DFT results

optB86b-vdW run on PdBa2 [P-3m1] finished: heat of formation = -0.44 eV/atom
r2SCAN run on Sn3AlAg2Ge3 [Cmcm], NSP calculation finished: heat of formation = 0.03 eV/atom
r2SCAN run on ordered inverse spinel TiZn2O4 finished: heat of formation = -2.36 eV/atom; vs measured: formation enthalpy = -1649.8 kJ/mol, or -2.4427 eV/atom (tetragonal, 298 K)
r2SCAN+U+rVV10 run on TaTiF7 [Imma] finished: heat of formation = -3.40 eV/atom